Simulation summary

Crystal  Case  Theory  Remark  Result
Al(N(CH3)2)2(ads) on Al3Ti(110) (Al termination)  -  rev-vdW-DF2  this method missed its lab check  formation energy (against Al(s), CH4(g), NH3(g) and H2(g)) 1.10 eV
Si(CH3)(N(C(CH3)(NCH3))(CH3))/Co(0001)  -  rev-vdW-DF2  this method missed its lab check  formation energy (against CH4(g), NH3(g), SiH4(g) and H2(g)) 2.35 eV
RhF2 on Rh(111)  -  optB88-vdW//rev-vdW-DF2  the same calculation in rev-vdW-DF2 missed its lab check  formation energy (against Rh(s), HF(g) and H2(g)) 0.69 eV
OBO on Mo(110)  -  rev-vdW-DF2  this method missed its lab check  formation energy (against H2O(g), BH3(g) and H2(g)) -3.83 eV
Cl-doped amorphous In-Zn-O (one Cl_O, In:Zn = 1:2)  O site with nearest neighbors before doping at 1.92, 1.99, 2.08 Å (Zn) and 2.10 Å (In), EC − EF = 0, energies referred to ½Cl2 and ½O2  r²SCAN  a learned potential made the glass; not checked against measurements; one site in one model  formation energy (charge +1) 1.06 eV
N vacancy near the Si3N4/GaN interface, polar faces of GaN  depth 3.7 Å in a-Si3N4 from interface 1 with the Ga face (0001) of GaN, site with 3 Si neighbours, EF = EV(GaN), referenced to isolated N2 molecules  HISS  one site in one model; includes a wider rearrangement of the stack; not checked against measurements  formation energy (charge +1) -2.31 eV
O vacancy near the amorphous HfO2/amorphous InGa3Zn2O8 interface  0.2 Å from interface 1 in a-HfO2, coordinated by 2 Hf and 1 In, EF at the a-InGa3Zn2O8 VBM, chemical potential referenced to O2 molecules  HISS  one site in one model; includes a wider rearrangement of the stack; a lower structure may be missing; not checked against measurements  formation energy (charge +2) -4.67 eV
O-site F dopant in amorphous InGaZnO (In/Ga/Zn = 1/2/1)  at an O site originally bonded to Ga at 1.83 Å, Zn at 1.91 Å, Ga at 1.97 Å, Fermi level at the conduction band minimum, against ½F2 and ½O2  HSE06 (relaxed in HSE06)  a learned potential made the glass; not checked against measurements; one site in one model; may include the glass's own relaxation; the ion has left its site, so it's more like an interstitial near a neutral vacancy  formation energy (charge -1) 0.31 eV
AlH(iPr-amd) adsorbed on Al-terminated θ-CuAl2(001)  iPr-amd: N,N'-diisopropylacetamidinate  r2SCAN+rVV10//rev-vdW-DF2  the same calculation in rev-vdW-DF2 missed its lab check  formation energy (against Al(s), CH4(g), NH3(g) and H2(g)) 5.73 eV
O-site N dopant in amorphous InGaZnO (In/Ga/Zn = 3/1/2)  replacing O that had bonds to Ga (1.85 Å), Zn (2.02 and 2.05 Å) and In (2.11 Å), n-type limit (EF at CBM), ½N2 and ½O2 reservoirs  HSE06  a learned potential made the glass; not checked against measurements, and a related check on crystals missed; one site in one model  formation energy (charge -1) 4.16 eV
N-doped amorphous In-Zn-O (one N_O, In:Zn = 1:3)  O site with nearest neighbors before doping at 1.93, 2.02, 2.03 Å (Zn) and 2.11 Å (In), EC − EF = 0, energies referred to ½N2 and ½O2  DD-PBE0  a learned potential made the glass; not checked against measurements, and a related check on crystals missed; a single hole may be bound too weakly; one site in one model  formation energy (charge 0) 4.41 eV
interstitial H near the interface of ZrO2/SiO2 on Si(001)  6.5 Å into the Si from interface 1, the upper (001) face of Si against SiO2, bonded to 2 Si at charge +1, bonded to 1 Si at charge -1, Fermi level at the VBM of Si, against H2 molecules  HSE06  one site in one model; not checked against measurements  formation energy (charge 0) 1.73 eV; formation energy (charge -1) 2.41 eV